First-principles data

formula & space group & system & measured & theory & remark & result \\
\hline
ZnGeN$_2$ & R$\bar{3}$m & at the lattice parameters of ZnSiN$_2$ & unstrained ZnGeN2 (orthorhombic, Pna21): band gap 3.3 eV (direct) & hybrid DFT (HSE06) & - & theoretical direct band gap 3.093 eV \\
Na$_4$BaSb$_2$ & R$\bar{3}$m & - & - & GW (G₀W₀@HSE06) & - & theoretical E$_g$ 1.58 eV \\
HgMg$_3$Te$_4$ & Amm2 & - & - & DFT (PBEsol) & - & mean atomic volume 33.7 Å^3/atom \\
Ge2MnSe4 & R-3m & - & - & HSE12s & - & theoretical E$_g$ 0.00 eV \\
In$_3$GaNSb$_3$ & R3m & - & - & PET-MAD-S 1.6 (machine-learned potential) & - & Hill-averaged shear modulus G$_H$ 17.26 GPa; Young's modulus E in the Hill approximation 46.53 GPa; C$_{11}$ 69.65 GPa; C$_{12}$ 43.15 GPa; C$_{13}$ 32.86 GPa; C$_{33}$ 105.7 GPa \\
As1 Ga1 S4 & I$\bar{4}$, no. 82 & - & - & r2SCAN+D4 & doubtful & orientationally averaged effective hole mass (harmonic average) 0.904 m_e \\
Hf3Sb2 & R-3m & - & - & MACE-MPA-0 (machine-learned potential) & - & formation energy from the elements -0.31 eV/atom \\
RbSrMgIn & F-43m & - & - & r2SCAN+rVV10 & - & theoretical E$_g$ 0.00 eV \\
MgYCu$_2$ & Fm$\bar{3}$m & - & - & DFT (r2SCAN) & - & ρ$_{calc}$ 5.509 g/cm^3; mean NN distance 2.865 Å; unit cell dimension a 6.617 Å; Y-site bond length averaged over the 8 nearest neighbours 2.865 Å \\
Ba4H4At3Cl & I4mm & - & - & DFT (PBEsol) & - & mean atomic volume 28.1 Å^3/atom \\
CsLi$_2$F$_3$ & I4/mmm & - & - & r2SCAN+D3(BJ)-ATM & - & mean atomic volume 13.2 Å^3/atom \\
TiNbRu$_3$Ga & Amm2 & [001] axis strained uniaxially by +3% & - & rev-vdW-DF2 & - & electronic density of states near the Fermi level (within about 0.2 eV) 0.210 states/eV per atom \\
Be2GeTiP4 & I-4 & - & - & MACE-MPA-0 (machine-learned potential) & - & formation energy from the elements -0.23 eV/atom \\
VTaNb & I4mm & - & - & AM05 & - & formation energy from the elements 0.04 eV/atom \\
LiZrRhGe & F$\bar{4}$3m & - & - & DFT (r2SCAN) & doubtful & conduction-band effective mass 4.96 m_e \\
Sn3Si6C & Cm & - & - & PET-MAD-S 1.6 (machine-learned potential) & - & mean atomic volume 21.9 Å^3/atom \\